Simulation summary

Task: estimate the DFT-HSE06 result for Hf2CdSrO6 [P42/nmc, no. 137].
Answer: computed bandgap 4.79 eV

Q: What does DFT-HSE06 give for La8Bi7O32As [P2, no. 3]?
A: The computed bandgap is 2.59 eV.